We ran MACE-MPA-0 (machine-learned potential) on orthorhombic RuB₂ (+2% [001] uniaxial strain, lateral dimensions fixed) and found that its minimum optical phonon frequency ω_min at the Γ point (imaginary modes negative) is 143.2 cm-1.